First-principles data

At the ωB97X-D3(BJ) level, gaseous SbH2(NiPr2)⁺ (doublet, cation of: (diisopropylamido)dihydridoantimony) (remark: the ion is at best metastable) shows a zero-point vibrational energy of 5.722 eV.
At the PBEsol ΔSCF on r2SCAN+rVV10 geometries level, a Hf atom (in C6H18HfN3; bonded to 3 N, and to 2 Si of the surface) of reacted HfCp(NMe2)3 (split into C6H18HfN3 (on Si and Ti) and C5H5 (on Ti)) on bare C54-TiSi2(001) (coverage 0.64 per nm²) (remark: not checked against measurements; the thin slab distorts; the surface is metastable, as it has a lower form; other products may be lower; less sure for a transition metal in a compound) shows a core-level Hf 4f7/2 binding-energy shift (relative to Hf bonded to 3 N and 5 C in gaseous HfCp(NMe2)3, after adding the adsorbate-free surface's work function) of -1.66 eV.
According to PBEsol on rescaled r2SCAN geometries, an unsupported (110) film with a thickness of 1.11 nm, made of TaC (space group Fm-3m) (7-layer slab at 300 K, current in the [1-10] direction) (remark: not checked against measurements) has a width-normalized ballistic conductance at ΔEF = -0.2 eV of 9.12 G₀/nm, a width-normalized ballistic conductance at ΔEF = -0.1 eV of 8.40 G₀/nm, a width-normalized ballistic conductance at ΔEF = +0.1 eV of 9.25 G₀/nm and a width-normalized ballistic conductance at ΔEF = +0.2 eV of 9.12 G₀/nm.
At the DFT (r2SCAN) level, arsenic at the oxygen position (As_{O}) in ordered Hf0.5Zr0.5O2 (space group Cmmm) (4g site, 1 × Hf + 2 × Zr at avg. 2.10 Å) shows a shortest As–O separation, defect charge +7 of 1.72 Å and an As displacement from the ideal lattice site, charge state +7 of 1.89 Å.
At the rev-vdW-DF2 level, SiH3SiH2 adsorbed on Si-terminated CoSi2(111) precovered with 1.3 iPr-amd per nm² (1.49 nm² cell, iPr-amd: N,N'-diisopropylacetamidinate) shows a shortest Si-Co distance (adsorbate Si, surface Co) of 2.33 Å, a shortest bond from adsorbate Si to surface Si of 2.78 Å, a largest Si-H bond length inside the adsorbate of 1.52 Å and a Si-Si bond length of the adsorbed species of 2.37 Å.
At the PBEsol on r2SCAN+rVV10 geometries level, a wurtzite-phase GaN(0001) capacitor with MoO2-terminated SrMoO3(001) top and bottom electrodes shorted together (8 cation layers in the film, cubic perovskite-type SrMoO3 strained to the film's in-plane lattice, sharp-interface monodomain model) (remark: the same calculation in HSE06 missed its lab check; a band edge is near the Fermi level in r2SCAN+rVV10, so carriers may spill into the film; in GaN, electron barriers came out too high and hole barriers too low) shows an electron barrier Φe at the interface with negative bound polarization charge of 1.19 eV, a Schottky barrier for electrons ΦBn (P toward the contact) of 0.11 eV, a hole SBH at the interface on the tail side of the polarization vector of 0.74 eV and a hole SBH at the interface on the head side of the polarization vector of 1.82 eV.
According to ωB97M-V/SMD//B3LYP-D4, the intermediate of water-mediated Si-O bond cleavage in Si(OSiH3)(OH)2-OSiH3 (SiO2 cluster model) in aqueous solution (1 further explicit water, in pure water, associative path; at this point: adduct) has a Si–O(leaving group) Wiberg bond index of 0.30, an intrinsic atomic orbital (IAO) charge on the Si center of 1.89 e and a leaving O atom charge (IAO) of -0.84 e.
At the LAK on r2SCAN+rVV10 geometries level, 2H-MoS2 (P63/mmc) with V on 3.12% of the Mo sites (5.8×10²⁰ cm⁻³) (bulk layered crystal, periodic array of neutral dopants, at the undoped r2SCAN+rVV10 lattice, no spin-orbit coupling) (remark: the same calculation in HSE06 missed its lab check) shows an optical effective mass m*_opt (undoped host, rigid bands, same hole concentration) of 0.836 m₀ and an unscreened free-carrier plasma energy from rigid emptying of the undoped host's valence bands to the same hole concentration of 0.975 eV.
According to hybrid DFT (HSE06), a Ga atom (bonded to 4 O at 1.77 to 1.94 Å; 2.7 Å from the defect's centre; 0.5 Å into the amorphous InGaZnO4 from the interface) at an O vacancy (charge +2; 0.2 Å into the amorphous InGaZnO4 from the interface) in a stack of a-Al2O3 on a-InGaZnO4 (remark: one small model of the interface; includes a wider rearrangement of the stack) has an IAO partial charge on Ga in the ground state of 1.14 e.
At the RPBE//rev-vdW-DF2 level, the reaction H2* → 2 H* on Al/Ni-terminated NiAl(110) precovered with 7.5 I per nm² (0.94 nm² cell) (remark: getting through the layer probably has a higher barrier) shows a barrier height from the adsorbed reactant to the transition state of 0.78 eV, a reverse activation barrier from the separately adsorbed products of 0.41 eV, an energy of the activated complex relative to the reactant in the gas phase of 0.79 eV and a coverage-induced shift of the transition-state energy from its clean-surface value, both relative to the gas phase of 0.40 eV.
At the CCSD(T)//ωB97X-D3(BJ) level, the gas-phase dissociative electron attachment e⁻ + PMe2(SiMe3) → PMe(SiMe3) + CH3⁻ (remark: not checked against measurements) shows a thermodynamic threshold energy at 0 K of 2.98 eV.
According to DD-PBE0 on HSE06 geometries, Mn on Ti's site in rutile TiO2 (space group P42/mnm) (charge 0, spin 3/2, about D2h symmetry, nucleus: Ti with 6 O at 1.92 to 2.00 Å, 3.56 Å from the atom with the most spin, mean of 4 alike) (remark: hardly checked against measurements for such a metal) has an isotropic HFCC of titanium-47 of -0.37 MHz and a dipolar hyperfine constant T for ⁴⁷Ti (A∥ = a_iso + 2T) of -0.13 MHz.